Q: What does DFT (r2SCAN) give for AgNb4O9(AsO4) [Cmcm]?
A: The conduction-band density-of-states effective mass is 1.6 m_0, the effective density of states in the conduction band at 300 K is 5.3e+19 cm^-3, the CB1–CB2 separation is 0.27 eV, the valence-band hole effective mass is 14 m_0, the DOS effective mass m*_DOS (holes) is 13 m_0 and the effective density of states in the valence band at 300 K is 1.1e+21 cm^-3.

Q: What does r²SCAN+rVV10 give for KNF₅ [C2/m]?
A: The conduction-band density-of-states effective mass is 23 m_0, the effective density of states in the conduction band at 300 K is 2.8e+21 cm^-3, the E(next same-spin CB) − E(lowest CB) is 0.17 eV, the energy separation to the opposite-spin conduction band minimum is 4.53 eV, the valence-band hole effective mass is 19 m_0 and the in-plane hole effective mass is 14 m_0.

Task: estimate the r²SCAN+U+rVV10 result for W2OF8 [P2/c].
Answer: conduction-band density-of-states effective mass 22 m_0, effective density of states in the conduction band at 300 K 2.7e+21 cm^-3, E(next same-spin CB) − E(lowest CB) 0.00 eV, DOS effective mass m*_DOS (holes) 22 m_0, effective density of states in the valence band at 300 K 2.5e+21 cm^-3 and energy offset ΔE to the next same-spin valence band 0.00 eV

Q: What does DFT (r2SCAN) give for Rb2Li3GaS4 [Ibam]?
A: The conduction-band density-of-states effective mass is 0.43 m_0, the effective density of states in the conduction band at 300 K is 7.1e+18 cm^-3, the CB1–CB2 separation is 0.65 eV, the valence-band hole effective mass is 1.8 m_0, the DOS effective mass m*_DOS (holes) is 2.6 m_0 and the effective density of states in the valence band at 300 K is 1.1e+20 cm^-3.

Task: estimate the r²SCAN+rVV10 result for gallium(II) sulfide [R3m].
Answer: conduction-band density-of-states effective mass 1.4 m_0, effective density of states in the conduction band at 300 K 4.2e+19 cm^-3, CB1–CB2 separation 0.59 eV, valence-band hole effective mass 0.53 m_0, DOS effective mass m*_DOS (holes) 1.1 m_0 and effective density of states in the valence band at 300 K 3e+19 cm^-3

Q: What does DFT (r2SCAN) give for Rb₂NaPdF₆ [I4/mmm]?
A: The conduction-band density-of-states effective mass is 2.9 m_0, the effective density of states in the conduction band at 300 K is 1.2e+20 cm^-3, the E(next same-spin CB) − E(lowest CB) is 0.53 eV, the valence-band hole effective mass is 15 m_0, the DOS effective mass m*_DOS (holes) is 13 m_0 and the effective density of states in the valence band at 300 K is 1.1e+21 cm^-3.

Q: What does r²SCAN+rVV10 give for LiBaCeSe₃ [Cmcm]?
A: The conduction-band density-of-states effective mass is 0.60 m_0, the effective density of states in the conduction band at 300 K is 1.2e+19 cm^-3, the E(next same-spin CB) − E(lowest CB) is 0.38 eV, the DOS effective mass m*_DOS (holes) is 22 m_0, the effective density of states in the valence band at 300 K is 2.5e+21 cm^-3 and the energy offset ΔE to the next same-spin valence band is 1.49 eV.

Q: What does r²SCAN+rVV10 give for Tl₄Sc₃USe₈ [R3̄m]?
A: The conduction-band density-of-states effective mass is 0.85 m_0, the effective density of states in the conduction band at 300 K is 2e+19 cm^-3, the E(next same-spin CB) − E(lowest CB) is 0.06 eV, the valence-band hole effective mass is 2.9 m_0, the DOS effective mass m*_DOS (holes) is 4.5 m_0 and the effective density of states in the valence band at 300 K is 2.4e+20 cm^-3.

Task: estimate the r²SCAN+U+rVV10 result for KHgMnBr₅ [C2/c].
Answer: conduction-band density-of-states effective mass 0.58 m_0, effective density of states in the conduction band at 300 K 1.1e+19 cm^-3, E(next same-spin CB) − E(lowest CB) 0.35 eV, valence-band hole effective mass 6.3 m_0, DOS effective mass m*_DOS (holes) 7.2 m_0 and effective density of states in the valence band at 300 K 4.8e+20 cm^-3

Q: What does DFT (r2SCAN) give for Na2Al2Si3O10·2H2O [Fdd2]?
A: The conduction-band density-of-states effective mass is 0.52 m_0, the effective density of states in the conduction band at 300 K is 9.4e+18 cm^-3, the CB1–CB2 separation is 1.72 eV, the valence-band hole effective mass is 3.8 m_0, the DOS effective mass m*_DOS (holes) is 11 m_0 and the effective density of states in the valence band at 300 K is 8.6e+20 cm^-3.

Q: What does r²SCAN+U+rVV10 give for Cs₄MnSbCl₁₂ [P4/mmm]?
A: The conduction-band density-of-states effective mass is 1.4 m_0, the effective density of states in the conduction band at 300 K is 4.1e+19 cm^-3, the E(next same-spin CB) − E(lowest CB) is 0.27 eV, the valence-band hole effective mass is 9.8 m_0, the DOS effective mass m*_DOS (holes) is 6.2 m_0 and the effective density of states in the valence band at 300 K is 3.8e+20 cm^-3.

Task: estimate the r²SCAN+rVV10 result for C₅H₆ClNO₅ [P1̄].
Answer: conduction-band density-of-states effective mass 4.8 m_0, effective density of states in the conduction band at 300 K 2.7e+20 cm^-3, CB1–CB2 separation 0.10 eV, valence-band hole effective mass 3.8 m_0, DOS effective mass m*_DOS (holes) 8.0 m_0 and effective density of states in the valence band at 300 K 5.7e+20 cm^-3

Q: What does DFT (r2SCAN) give for zinc cadmium thiocyanate [I4̄]?
A: The conduction-band density-of-states effective mass is 2.8 m_0, the effective density of states in the conduction band at 300 K is 1.2e+20 cm^-3, the CB1–CB2 separation is 0.74 eV, the valence-band hole effective mass is 10 m_0, the DOS effective mass m*_DOS (holes) is 12 m_0 and the effective density of states in the valence band at 300 K is 1e+21 cm^-3.

Q: What does r²SCAN+rVV10 give for Tl₂Pb₂Se₃ [C2/m]?
A: The conduction-band density-of-states effective mass is 0.36 m_0, the effective density of states in the conduction band at 300 K is 5.3e+18 cm^-3, the CB1–CB2 separation is 1.22 eV, the valence-band hole effective mass is 0.23 m_0, the DOS effective mass m*_DOS (holes) is 0.22 m_0 and the effective density of states in the valence band at 300 K is 2.6e+18 cm^-3.

Task: estimate the r²SCAN+U result for K₂Mn₃F₈ [C2/m].
Answer: conduction-band density-of-states effective mass 0.36 m_0, effective density of states in the conduction band at 300 K 5.5e+18 cm^-3, E(next same-spin CB) − E(lowest CB) 3.80 eV, energy separation to the opposite-spin conduction band minimum 0.59 eV, valence-band hole effective mass 7.9 m_0 and DOS effective mass m*_DOS (holes) 6.4 m_0

Q: What does r²SCAN+rVV10 give for LaPtCl [R-3m]?
A: The conduction-band density-of-states effective mass is 10 m_0, the effective density of states in the conduction band at 300 K is 8.5e+20 cm^-3, the CB1–CB2 separation is 0.12 eV, the valence-band hole effective mass is 2.3 m_0, the DOS effective mass m*_DOS (holes) is 8.3 m_0 and the effective density of states in the valence band at 300 K is 6e+20 cm^-3.

Q: What does DFT (r2SCAN) give for Mg₆HfO₈ [Fm3̄m]?
A: The conduction-band density-of-states effective mass is 0.38 m_0, the effective density of states in the conduction band at 300 K is 5.9e+18 cm^-3, the CB1–CB2 separation is 0.82 eV, the valence-band hole effective mass is 2.6 m_0, the DOS effective mass m*_DOS (holes) is 15 m_0 and the effective density of states in the valence band at 300 K is 1.4e+21 cm^-3.

Q: What does r²SCAN+rVV10 give for C₁₁H₁₁NO₆ [P1̄]?
A: The conduction-band density-of-states effective mass is 12 m_0, the effective density of states in the conduction band at 300 K is 1.1e+21 cm^-3, the CB1–CB2 separation is 0.01 eV, the valence-band hole effective mass is 3.6 m_0, the DOS effective mass m*_DOS (holes) is 9.0 m_0 and the effective density of states in the valence band at 300 K is 6.7e+20 cm^-3.

Task: estimate the r²SCAN+U result for LiInWF₆ [C2/c].
Answer: conduction-band density-of-states effective mass 6.6 m_0, effective density of states in the conduction band at 300 K 4.2e+20 cm^-3, E(next same-spin CB) − E(lowest CB) 0.00 eV, energy separation to the opposite-spin conduction band minimum 1.01 eV, valence-band hole effective mass 7.3 m_0 and DOS effective mass m*_DOS (holes) 8.4 m_0

Q: What does r²SCAN+U give for NH₄NaNi₃(P₂O₇)₂·2H₂O [C2/c]?
A: The conduction-band density-of-states effective mass is 31 m_0, the effective density of states in the conduction band at 300 K is 4.3e+21 cm^-3, the E(next same-spin CB) − E(lowest CB) is 0.00 eV, the valence-band hole effective mass is 27 m_0, the DOS effective mass m*_DOS (holes) is 14 m_0 and the effective density of states in the valence band at 300 K is 1.3e+21 cm^-3.

Q: What does r²SCAN+rVV10 give for Rb₄ZnSb₂ [R3̄m]?
A: The conduction-band density-of-states effective mass is 0.26 m_0, the effective density of states in the conduction band at 300 K is 3.3e+18 cm^-3, the CB1–CB2 separation is 1.32 eV, the valence-band hole effective mass is 3.1 m_0, the DOS effective mass m*_DOS (holes) is 8.1 m_0 and the effective density of states in the valence band at 300 K is 5.8e+20 cm^-3.

Q: What does r²SCAN+rVV10 give for CsRbSeS [P3m1]?
A: The conduction-band density-of-states effective mass is 0.62 m_0, the effective density of states in the conduction band at 300 K is 1.2e+19 cm^-3, the CB1–CB2 separation is 2.20 eV, the valence-band hole effective mass is 2.4 m_0, the DOS effective mass m*_DOS (holes) is 6.2 m_0 and the effective density of states in the valence band at 300 K is 3.9e+20 cm^-3.

Q: What does r²SCAN+U+rVV10 give for NaTlMnBr₆ [P312]?
A: The conduction-band density-of-states effective mass is 0.26 m_0, the effective density of states in the conduction band at 300 K is 3.4e+18 cm^-3, the E(next same-spin CB) − E(lowest CB) is 0.59 eV, the valence-band hole effective mass is 1.3 m_0, the DOS effective mass m*_DOS (holes) is 2.6 m_0 and the effective density of states in the valence band at 300 K is 1e+20 cm^-3.

Q: What does r²SCAN+U give for CaBiNiO₅ [P2₁/c]?
A: The conduction-band density-of-states effective mass is 3.6 m_0, the effective density of states in the conduction band at 300 K is 1.7e+20 cm^-3, the E(next same-spin CB) − E(lowest CB) is 0.07 eV, the valence-band hole effective mass is 9.4 m_0, the DOS effective mass m*_DOS (holes) is 9.8 m_0 and the effective density of states in the valence band at 300 K is 7.7e+20 cm^-3.

Q: What does DFT (r2SCAN) give for α-eucryptite (LiAlSiO₄) [R3]?
A: The conduction-band density-of-states effective mass is 0.50 m_0, the effective density of states in the conduction band at 300 K is 8.8e+18 cm^-3, the CB1–CB2 separation is 2.40 eV, the valence-band hole effective mass is 5.9 m_0, the DOS effective mass m*_DOS (holes) is 6.4 m_0 and the effective density of states in the valence band at 300 K is 4e+20 cm^-3.

Task: estimate the DFT (r2SCAN) result for La₂HgO₄ [C2/m].
Answer: conduction-band density-of-states effective mass 1.5 m_0, effective density of states in the conduction band at 300 K 4.7e+19 cm^-3, CB1–CB2 separation 1.19 eV, valence-band hole effective mass 5.8 m_0, DOS effective mass m*_DOS (holes) 11 m_0 and effective density of states in the valence band at 300 K 9.1e+20 cm^-3

Task: estimate the r²SCAN+rVV10 result for C₁₃H₁₉AlCl₂N₂ [C2/c].
Answer: conduction-band density-of-states effective mass 14 m_0, effective density of states in the conduction band at 300 K 1.3e+21 cm^-3, CB1–CB2 separation 0.00 eV, valence-band hole effective mass 23 m_0, DOS effective mass m*_DOS (holes) 16 m_0 and effective density of states in the valence band at 300 K 1.7e+21 cm^-3

Q: What does DFT (r2SCAN) give for AgPdPtO₄ [Imma]?
A: The conduction-band density-of-states effective mass is 1.3 m_0, the effective density of states in the conduction band at 300 K is 3.7e+19 cm^-3, the E(next same-spin CB) − E(lowest CB) is 0.00 eV, the valence-band hole effective mass is 4.1 m_0, the DOS effective mass m*_DOS (holes) is 4.5 m_0 and the effective density of states in the valence band at 300 K is 2.4e+20 cm^-3.

Q: What does DFT (r2SCAN) give for KPdCl2F [P4/mmm]?
A: The conduction-band density-of-states effective mass is 2.1 m_0, the effective density of states in the conduction band at 300 K is 7.9e+19 cm^-3, the E(next same-spin CB) − E(lowest CB) is 1.42 eV, the valence-band hole effective mass is 0.46 m_0, the DOS effective mass m*_DOS (holes) is 2.9 m_0 and the effective density of states in the valence band at 300 K is 1.2e+20 cm^-3.

Task: estimate the DFT (r2SCAN) result for ScCrN₂ [R3̄m].
Answer: conduction-band density-of-states effective mass 4.5 m_0, effective density of states in the conduction band at 300 K 2.4e+20 cm^-3, E(next same-spin CB) − E(lowest CB) 0.00 eV, valence-band hole effective mass 1.2 m_0, DOS effective mass m*_DOS (holes) 1.3 m_0 and effective density of states in the valence band at 300 K 3.9e+19 cm^-3

Q: What does r²SCAN+U give for Sr₃NiInO₆ [P2₁/c]?
A: The conduction-band density-of-states effective mass is 4.1 m_0, the effective density of states in the conduction band at 300 K is 2.1e+20 cm^-3, the E(next same-spin CB) − E(lowest CB) is 0.00 eV, the energy separation to the opposite-spin conduction band minimum is 1.56 eV, the valence-band hole effective mass is 5.8 m_0 and the DOS effective mass m*_DOS (holes) is 5.0 m_0.

Task: estimate the r²SCAN+rVV10 result for C₁₄H₁₆O [P1̄].
Answer: conduction-band density-of-states effective mass 7.8 m_0, effective density of states in the conduction band at 300 K 5.5e+20 cm^-3, CB1–CB2 separation 0.18 eV, valence-band hole effective mass 9.8 m_0, DOS effective mass m*_DOS (holes) 12 m_0 and effective density of states in the valence band at 300 K 1e+21 cm^-3